Within r2SCAN, LaPtZn (P-6m2) is found to have a formation energy per atom of -0.9 eV/atom.
Within r2SCAN, WCo (P4/mmm) is found to have a calculated electronic band gap of 0.0 eV.
Rb2Li3I5 (C2/m, #12) was studied in r2SCAN, where its atomic volume equals 37 Å^3/atom.
Within N12, MgHg4S3Te2 (R3m, #160) is found to have an atomic volume of 29 Å^3/atom.
Within TASK, Ba3HfSnPbO9 (P3m1, #156) (remark: doubtful) is found to have a harmonic average of the effective mass of holes over crystal directions of 1.227 m_e.
Within r2SCAN, CsKSn2O3 (C2, #5) (keeping the CsKPb2O3 lattice) is found to have a mean nearest-neighbour distance of 2.335 angstrom and an average nearest-neighbor distance at the 3-coordinate Sn site of 2.059 angstrom.
Within r2SCAN, Mn4Zn3GaPb4 (Amm2, #38) (remark: not the ground state) is found to have a magnetic moment of 1.2 Bohr magnetons per atom.
Zn4AsPN6 (Cm, #8) was studied in r2SCAN (remark: without LO-TO splitting), where its ω_max(Γ) equals 949 cm^-1.
Within PBEsol, HfZrTiMnAl3 (P3m1, #156) is found to have a bulk modulus K of 107 GPa.
VAs4 (C2/c) was studied in PBEsol, where its density ρ equals 6.193 g/cm³, its mean nearest-neighbour distance equals 2.428 angstrom, its lattice constant a equals 5.632 angstrom, its lattice constant b equals 11.59 angstrom, its c equals 6.129 angstrom and its angle β between the conventional lattice vectors a and c equals 109.9 °.
Within r2SCAN, CdGaAsSe (R3m) is found to have a density ρ of 5.464 g/cm³, a mean nearest-neighbour distance of 2.503 angstrom, a lattice constant a of 4.118 angstrom, a c of 20.86 angstrom and an average nearest-neighbor distance at the 4-coordinate Ga site of 2.481 angstrom.
Within vdW-DF-cx, MgYSc2O (P4/mmm, #123) is found to have a formation energy per atom of -1.3 eV/atom.
Within r2SCAN, Cd3ZnTe3S (Pmm2, #25) (uniaxial strain ε = -2% along [001]) is found to have a lowest zone-centre optic mode frequency (negative when imaginary) of 31.86 cm^-1.
MgCdO2 (Pmmn, #59) was studied in HSEsol, where its calculated minimum vertical band gap equals 3.009 eV.
AlCu (I41/amd, #141) was studied in HSE06, where its calculated electronic band gap equals 0.0 eV. In experiments on AlCu (body-centered orthorhombic), the band gap is 0 eV (metallic, no gap).
Cs4PI (R-3m) was studied in PBEsol (remark: without LO-TO splitting), where its ω_max(Γ) equals 178 cm^-1.